Calculated properties

At the RPBE at r2SCAN's lattice level, the complex formed by a magnesium-on-silicon substitution and a magnesium-on-silicon substitution in 4H-silicon carbide (4H polytype, charge -1, C1 but nearly Cs symmetry) (remark: the ground state's spin is unsure) shows a ⟨d(Mg–C)⟩ over 4 C neighbors of the defect Mg of 2.085 Å.